Simulation summary

Task: estimate the r²SCAN+rVV10 result for a neutral Pd-site vacancy in BaPd3S4 (Pm-3n).
Answer: net moment change per monovacancy (ΔM_vac) 0.00 Bohr magnetons

Q: What does r²SCAN+rVV10 give for a neutral Te-site vacancy in Dy2PbTe (I41/amd) (remark: 4f moments left out)?
A: The net moment change per monovacancy (ΔM_vac) is 0.00 Bohr magnetons.

Q: What does r²SCAN give for a neutral Cu-site vacancy in Cu2CdSiTe2S2 (C2)?
A: The net moment change per monovacancy (ΔM_vac) is 0.00 Bohr magnetons.

Task: estimate the r²SCAN+rVV10 result for a neutral Cd vacancy in Cd2Zn3S5 (C2).
Answer: net moment change per monovacancy (ΔM_vac) 0.00 Bohr magnetons

Task: estimate the r²SCAN result for a neutral Se-site vacancy in Cu2MgGeSe4 (I-42m).
Answer: net moment change per monovacancy (ΔM_vac) 0.00 Bohr magnetons

Task: estimate the r²SCAN result for a neutral O vacancy in PbAlO(BO3) (Pnma).
Answer: net moment change per monovacancy (ΔM_vac) 0.00 Bohr magnetons

Task: estimate the HSE result for a neutral O-site vacancy in rhombohedral LaGaO3.
Answer: net moment change per monovacancy (ΔM_vac) 0.00 Bohr magnetons

Q: What does r²SCAN give for a neutral N-site vacancy in Nb3SiN (Cmcm)?
A: The net moment change per monovacancy (ΔM_vac) is 0.00 Bohr magnetons.